Calculated properties

Compound  Symmetry  Case  Method  Remark  Result
Cu2O(100) with 5.6 bridging OH per nm² (a model of copper's native oxide) versus amorphous SiO2 with 4.1 OH per nm²  -  initial uptake of tricarbonyl(trimethylenemethane)ruthenium after the inhibitor (dimethylamino)trimethylsilane (100 Pa; a layer with a one-molecule gap in each cell wherever it stays), precursor at 10 Pa  transition-state theory on rev-vdW-DF2//r2SCAN+rVV10 (no better than guessing on published processes)  this method missed its lab check on sticking probabilities; first steps on ideal surfaces, not a film's selectivity; one patch of a glass that a learned potential made; the limits are for a further step that takes 1 s or no time; the reference surface relaxed to a lower form; the slab has a lower form; this approach missed its lab check on selectivity; uptake on SiO2 is rough; uptake on oxidised Cu may be too low  lower limit of log10 of the uptake rate on oxidized Cu over that on SiO2 at 150 °C -2.0; lower limit of log10 of the uptake rate on oxidized Cu over that on SiO2 at 250 °C -3.6; log10 of the oxidized-Cu/SiO2 uptake rate ratio, upper limit, at 150 °C 5.3; log10 of the oxidized-Cu/SiO2 uptake rate ratio, upper limit, at 250 °C 6.4
an isolated pair of neutral Mo and Te atoms  -  lowest electronic state found, relative to the separate atoms  scalar-relativistic LDA  not checked against measurements  interatomic potential energy U(r) at r = 0.8 Å 613.0 eV; interatomic potential energy U(r) at r = 0.9 Å 385.9 eV; interatomic potential energy U(r) at r = 1 Å 252.2 eV; interatomic potential energy U(r) at r = 1.1 Å 166.9 eV; interatomic potential energy U(r) at r = 1.2 Å 110.5 eV; interatomic potential energy U(r) at r = 1.3 Å 73.28 eV
a-Ta2O5 (4.7 OH/nm²)  -  reaction [C2H3O2]H* + HfCl4 → [C2H3O2]HfCl3* + HCl at a full inhibitor layer of acetic acid (bound by AcOH + OH* → C2H3O2* + H2O; 3.9 per nm²), 1.27 nm² cell, gas at 10 Pa  transition-state theory on r2SCAN+rVV10  not checked against measurements; an unconfirmed saddle; one patch of a glass that a learned potential made; the slab has a lower form; with estimated vibrations  log10 of the site-normalized net reaction rate in s⁻¹ at 150 °C, with competing channels neglected -2.9; log10 of the site-normalized net reaction rate in s⁻¹ at 250 °C, with competing channels neglected 0.1; log10 of the site-normalized net reaction rate in s⁻¹ at 350 °C, with competing channels neglected 2.2
F/SiO2(0001) (α-quartz, F coverage 9.7 nm⁻²)  -  etch step (*O)2SiF2 + CH3F(g) → (*O)SiF3 + *OCH3 (CH3F breaking the Si-O back bond), 1.44 nm² cell  RPBE//r2SCAN+rVV10  not checked against measurements  binding energy of the reactant to the surface (negative if bound) 0.14 eV; relative energy of the product (separated reactants = 0) 1.22 eV; reaction energy from separated reactants to product at the most favorable site found 1.08 eV
interstitial H in loosely packed, low-density amorphous InGaZnO4 (5.24 g/cm³)  -  168-atom sample no. 2, Fermi level at the conduction band minimum, against ½H2  HSE06  a learned potential made the glass; the activation energy is too high, to judge by measurements  E_f + Em (lowest formation energy, long-range migration barrier), q = +1 0.39 eV
lone Rh atom on a substrate-free h-BN monolayer having a divacancy  -  -  rev-vdW-DF2 on r2SCAN+rVV10 geometries  the same calculation in r2SCAN+rVV10 missed its lab check  binding energy at the most stable site, relative to the free atom (positive = bound) 7.98 eV; ΔETS for atom permeation, referenced to the gas-phase atom -7.21 eV; energy at the most stable site relative to an adatom on the pristine sheet -6.65 eV; transition-state energy for passing through the sheet, relative to an adatom on the pristine sheet -5.88 eV
HfCl4 adsorbed on Ge(100)-(2×1), with one OH and one H on each dimer, and every OH on the same side of the row  -  coverage 0.78 per nm², intact  HSE06-D3//r2SCAN+rVV10  not checked against measurements; at best metastable, as a reacted form is lower in r2SCAN+rVV10  adsorption energy, defined as E(adsorbate/surface) − E(surface) − E(free adsorbate) -1.77 eV
TiSi2  Fddd, no. 70  vacancy-mediated Rh diffusion, on Ti's site, paired with a vacancy of Ti, axes a < b < c  optB86b-vdW on r2SCAN geometries  not checked against measurements  solute–vacancy binding energy (positive = attractive) 0.42 eV
Hf0.5Zr0.5O2:Sc (Pca2₁, 12.5% cation-site substitution, 3.12% of O sites vacant for charge balance)  -  (001) film at -2% biaxial strain, one quasi-random Hf14Zr14Sc4O62 cell, single domain, axis 1 the long one and 3 along the polarization as counted from fluorite  PBEsol  not checked against measurements; the polar phase is strongly distorted; functionals disagree widely  piezoelectric charge constant d33,f of a clamped film, perpendicular to the film plane 2.30 pm/V
gas-phase dissociative electron attachment e⁻ + MoOCl(OMe) → MoOCl⁻ + OCH3  -  -  PBE0-D3(BJ)//ωB97X-D3(BJ)  not checked against measurements; a ground state's spin is unsure  reaction threshold energy from thermochemistry at 0 K 2.66 eV
amorphous mixed oxide of indium, gallium and zinc in the atomic proportions 5:1:3  -  O atom (bonded to 3 In and 1 Zn; 2.53 Å from the defect) at interstitial H (charge +1; as a hydroxyl; nearest metals Zn at 2.2 Å, Ga at 2.4 Å, In at 2.5 Å, In at 2.8 Å and In at 2.9 Å)  HSE06 on r2SCAN geometries  such values missed their lab check; a learned potential made the glass  NQCC C_Q for ¹⁷O 2.44 MHz
Gd-doped tetragonal (P42/nmc) HfO2 with Gd on 6.25% of cation sites and compensating vacancies on 1.56% of O sites  -  clamped to the polar phase's (111) plane at +3% biaxial strain, in its own lowest orientation, one quasi-random Hf30Gd2O63 cell  PBEsol  not checked against measurements; the tetragonal cell is distorted, and is tetragonal only on average  average ion-clamped dielectric constant ε∞ 5.03
one platinum atom incorporated on the tantalum sublattice of Al3Ta at 4.0 Å below the aluminum-terminated (110) face  -  -  RPBE on rescaled rev-vdW-DF2 geometries  the same calculation in rev-vdW-DF2 missed its lab check on pure metals  E_f(Pt_Ta) with respect to solid Pt and Ta -0.32 eV
the aqueous reaction SiF(NH2)2(NHSiH3) + H2SO4 → SiH3(NH2) + SiF(NH2)2(OS(O)2(OH))  -  undissociated molecules at 1 mol/L in pure water, no explicit solvent  LC-ωPBE-D3(BJ)/SMD//B3LYP-D4  checked against only a few measurements  Gibbs free energy of reaction at 25 °C -81.3 kJ/mol
clean Cu(100)  -  ordered monolayer of the carboxylic acid C13H26O2 (R-COOH → RCOO* + ½ H2, R = dodecyl), 5.26 molecules per nm², 2 per cell  r2SCAN+rVV10 on rev-vdW-DF2 geometries  this kind of calculation missed its lab check; such changes were mostly too negative  work-function modification Δϕ due to the coating -0.83 eV
amorphous InZnO_x (In/Zn = 1/3)  -  H atom (neighbours Zn at 1.69 Å (which has 3 O), Zn at 1.79 Å (3 O); nearest O at 2.84 and 2.84 Å) at an O vacancy holding one H (charge +1; as H on metal; the missing O was bonded to 1 In and 3 Zn; nearest metals Zn at 1.9 Å, Zn at 2.0 Å, In at 2.3 Å, Zn at 2.4 Å and Zn at 3.1 Å)  HSE06 on r2SCAN geometries  such values missed their lab check, which had only other elements; a learned potential made the glass; the sign means little, as η is near 1  ²H quadrupolar coupling constant (C_Q) 0.037 MHz; η (EFG) 0.94